Computed values

compound & functional & remark & result \\
\hline
Mo(CH2CHCHCH2)2* → Mo(CH2CHCHCH2)* + CH2CHCHCH2* on Mo(110) & rev-vdW-DF2 & this method missed its lab check; the barrier may be too low, as DFT didn't follow the whole path; the barrier may be far too high, as the path may not begin at the reactant's lowest pose & activation barrier from the adsorbed reactant 1.11 eV \\
BCl3* dissociation to BCl2* + Cl* at the (0001) surface of ruthenium & rev-vdW-DF2 & this method missed its lab check & activation barrier from the adsorbed reactant 0.03 eV; energy of the transition state relative to the gas-phase reactant -1.63 eV \\